First-principles data

With r2SCAN, we obtain for hexagonal Laves phase MoBe2 a density of 6.09 g/cm³, an energy above competing phases of -108 meV/atom, a cohesive energy of 4.74 eV/atom and a states at Fermi level of 0.31 per eV per atom. As measured, it has a density of 6.058 g/cm³ (X-ray density).
Calculations on Y4CoAu3Pb4 (space group P-43m) with PBEsol yield a density of 10.28 g/cm³, an energy above competing phases of 53 meV/atom and a states at Fermi level of 0.55 per eV per atom.
Calculations on Li3Ag15SbBr17 (space group P31m) with r²SCAN+D4 yield a density of 5.13 g/cm³ and a states at Fermi level of 0.094 per eV per atom.
With r2SCAN, we obtain for monoclinic NaSc7Ta2C6Cl6 (space group No. 12) a density of 4.55 g/cm³, a cohesive energy of 6.01 eV/atom and a states at Fermi level of 0.131 per eV per atom.